First-principles data

Calculations on Ba₂IrZnN [P4/mmm] with HISS yield a lowest Γ-point phonon frequency excluding acoustic modes (imaginary reported as negative) of 33.09 cm⁻¹. Calculations on AgCdGaSe₃ [Cm] (at the lattice parameters of AgCdInSe₃) with GGA-PBEsol yield a lowest Γ-point phonon frequency excluding acoustic modes (imaginary reported as negative) of 38.30 cm⁻¹. Calculations on BaYNi2Si2 [P4mm] with HSE (remark: doubtful: it relaxed to a cell whose proportions differ from the given one's by over 8%) yield a lowest Γ-point phonon frequency excluding acoustic modes (imaginary reported as negative) of 82.40 cm⁻¹. With r²SCAN+D3(BJ)-ATM, we obtain for RbB2NbO6 [R-3] a lowest Γ-point phonon frequency excluding acoustic modes (imaginary reported as negative) of 32.31 cm⁻¹, a relative permittivity εr (electronic contribution, averaged over directions) of 3.468, a polarization-averaged long-wavelength refractive index of 1.862 and an optical anisotropy Δn (ne − no) of -0.315. As measured, RbB2NbO6 (phase not stated) has a refractive index of 1.777 (at 589 nm, middle principal value). With r²SCAN+rVV10, we obtain for SiC [P-6m2] (+1% strain applied along the [11-20] axis) a lowest Γ-point phonon frequency excluding acoustic modes (imaginary reported as negative) of 61.28 cm⁻¹. With GGA-PBEsol, we obtain for Pb3Sn2SeTe4 [R-3m] (-0.8% biaxial strain in the (11-20) plane) a lowest Γ-point phonon frequency excluding acoustic modes (imaginary reported as negative) of 33.08 cm⁻¹. Calculations on TeS₂ [R-3m] (biaxial ε∥ = -2%, (0001) plane) with DFT-LDA yield a lowest Γ-point phonon frequency excluding acoustic modes (imaginary reported as negative) of 127.9 cm⁻¹. With GGA-PBEsol, we obtain for PbLaS2F [P4/nmm] (on the lattice of BaLaS2F) a lowest Γ-point phonon frequency excluding acoustic modes (imaginary reported as negative) of -59.20 cm⁻¹. With r²SCAN, we obtain for Ba2Ag2SeTeH2 [P4mm] a lowest Γ-point phonon frequency excluding acoustic modes (imaginary reported as negative) of 36.71 cm⁻¹. With GGA-PBEsol, we obtain for BaCu₂O₂ [I4₁/amd] a lowest Γ-point phonon frequency excluding acoustic modes (imaginary reported as negative) of 38.92 cm⁻¹, a lattice thermal conductivity at room temperature, averaged over x, y and z of 2.386 W/(m·K), a κL perpendicular to c at room temperature of 2.572 W/(m·K), a lattice thermal conductivity κL along c at room temperature of 2.014 W/(m·K) and a direction-averaged lattice contribution to the thermal conductivity at room temperature with every element isotopically pure of 2.395 W/(m·K). Calculations on orthorhombic VIr (-2.4% strain applied along the [010] axis) with HSE yield a lowest Γ-point phonon frequency excluding acoustic modes (imaginary reported as negative) of 134.6 cm⁻¹. With GGA-PBEsol, we obtain for TaIrSi [F-43m] (biaxial ε∥ = -2.25%, (001) plane) a lowest Γ-point phonon frequency excluding acoustic modes (imaginary reported as negative) of 204.3 cm⁻¹, a lattice thermal conductivity at room temperature, averaged over x, y and z of 48.00 W/(m·K), a κL perpendicular to c at room temperature of 48.10 W/(m·K), a lattice thermal conductivity κL along c at room temperature of 47.80 W/(m·K) and a direction-averaged lattice contribution to the thermal conductivity at room temperature with every element isotopically pure of 48.65 W/(m·K). Calculations on Bi₂OSe₂ [C2/m] with rVV10 yield a lowest Γ-point phonon frequency excluding acoustic modes (imaginary reported as negative) of 34.95 cm⁻¹. Calculations on PbSO [P2₁2₁2] with rVV10 yield a lowest Γ-point phonon frequency excluding acoustic modes (imaginary reported as negative) of 21.72 cm⁻¹. With r²SCAN, we obtain for Sn₂HfO₄ [P4₂/mbc] a lowest Γ-point phonon frequency excluding acoustic modes (imaginary reported as negative) of 51.23 cm⁻¹, a relative permittivity εr (electronic contribution, averaged over directions) of 4.945, a polarization-averaged long-wavelength refractive index of 2.224 and an optical anisotropy Δn (ne − no) of 0.081. With r²SCAN, we obtain for Fe₃Ge [Fm-3m] a lowest Γ-point phonon frequency excluding acoustic modes (imaginary reported as negative) of 196.8 cm⁻¹. Calculations on Ba₂ZnH₆ [P-3m1] with r²SCAN+D4 yield a lowest Γ-point phonon frequency excluding acoustic modes (imaginary reported as negative) of 99.52 cm⁻¹, a relative permittivity εr (electronic contribution, averaged over directions) of 5.304, a polarization-averaged long-wavelength refractive index of 2.303 and an optical anisotropy Δn (ne − no) of -0.076. With DFT-LDA, we obtain for LiCa₄B₃N₆ [Im-3m] (at the lattice parameters of LiSr₄B₃N₆) a lowest Γ-point phonon frequency excluding acoustic modes (imaginary reported as negative) of 61.78 cm⁻¹, a relative permittivity εr (electronic contribution, averaged over directions) of 4.356, a polarization-averaged long-wavelength refractive index of 2.087 and an optical anisotropy Δn (ne − no) of 0.000. With GGA-PBEsol, we obtain for ordered SrSi₁.₅Ge₀.₅O₅ [P-1] a lowest Γ-point phonon frequency excluding acoustic modes (imaginary reported as negative) of 94.47 cm⁻¹, a relative permittivity εr (electronic contribution, averaged over directions) of 3.502 and a polarization-averaged long-wavelength refractive index of 1.871. Calculations on ordered In₀.₆Al₀.₄As₀.₂Sb₀.₈ [R3m] with r²SCAN yield a lowest Γ-point phonon frequency excluding acoustic modes (imaginary reported as negative) of 29.11 cm⁻¹. With PET-MAD-S 1.6+D3(BJ) (machine-learned potential), we obtain for Bi4P2S3 [P-3m1] a lowest Γ-point phonon frequency excluding acoustic modes (imaginary reported as negative) of 19.48 cm⁻¹. Calculations on GaBrI₂ [P-1] (under an applied pressure of 4 GPa) with HSE06+D3 yield a lowest Γ-point phonon frequency excluding acoustic modes (imaginary reported as negative) of 36.43 cm⁻¹. Calculations on In₂CuGa₃O₆ [C2/m] (+3% biaxial (001) strain at constant perpendicular cell length) with MACE-MPA-0 (machine-learned potential) yield a lowest Γ-point phonon frequency excluding acoustic modes (imaginary reported as negative) of 38.99 cm⁻¹. With GGA-PBEsol, we obtain for sinoite (Si₂N₂O) (-1.5% strain applied along the [001] axis) a lowest Γ-point phonon frequency excluding acoustic modes (imaginary reported as negative) of 187.9 cm⁻¹, a lattice thermal conductivity at room temperature, averaged over x, y and z of 77.69 W/(m·K) and a direction-averaged lattice contribution to the thermal conductivity at room temperature with every element isotopically pure of 78.83 W/(m·K). Calculations on Sn3SSe5 [P3m1] with rVV10 yield a lowest Γ-point phonon frequency excluding acoustic modes (imaginary reported as negative) of 20.74 cm⁻¹. Calculations on hexagonal CsMgCl3 [P63/mmc] with GGA-PBEsol yield a lowest Γ-point phonon frequency excluding acoustic modes (imaginary reported as negative) of 33.40 cm⁻¹, a lattice thermal conductivity at room temperature, averaged over x, y and z of 1.301 W/(m·K), a κL perpendicular to c at room temperature of 0.377 W/(m·K), a lattice thermal conductivity κL along c at room temperature of 3.150 W/(m·K) and a direction-averaged lattice contribution to the thermal conductivity at room temperature with every element isotopically pure of 1.343 W/(m·K). With GGA-PBEsol, we obtain for Al₂Se₂Te [I4₁md] (under an applied pressure of 4 GPa) a lowest Γ-point phonon frequency excluding acoustic modes (imaginary reported as negative) of 40.62 cm⁻¹, a lattice thermal conductivity at room temperature, averaged over x, y and z of 2.456 W/(m·K), a κL perpendicular to c at room temperature of 2.488 W/(m·K), a lattice thermal conductivity κL along c at room temperature of 2.393 W/(m·K) and a direction-averaged lattice contribution to the thermal conductivity at room temperature with every element isotopically pure of 2.497 W/(m·K). Calculations on NaAcSbH [P-6m2] (-1% strain applied along the [0001] axis) with HSE yield a lowest Γ-point phonon frequency excluding acoustic modes (imaginary reported as negative) of 72.82 cm⁻¹. Calculations on InAl₅P₄As₂ [P3m1] (at the lattice parameters of InAl₅P₄Sb₂) with PET-MAD-S 1.6 (machine-learned potential) yield a lowest Γ-point phonon frequency excluding acoustic modes (imaginary reported as negative) of 42.69 cm⁻¹. Calculations on Pb₆MgSe₇ [I4/mmm] (at the lattice parameters of Pb₆CdSe₇) with r²SCAN yield a lowest Γ-point phonon frequency excluding acoustic modes (imaginary reported as negative) of -107.7 cm⁻¹. With r²SCAN, we obtain for Cs₂LiAlCl₆ [P-3m1] a lowest Γ-point phonon frequency excluding acoustic modes (imaginary reported as negative) of 40.20 cm⁻¹, a relative permittivity εr (electronic contribution, averaged over directions) of 2.677, a polarization-averaged long-wavelength refractive index of 1.636 and an optical anisotropy Δn (ne − no) of 0.002. With GGA-PBEsol, we obtain for BaScGeF [P4/nmm] (at the lattice parameters of BaAlGeF) a lowest Γ-point phonon frequency excluding acoustic modes (imaginary reported as negative) of 82.89 cm⁻¹.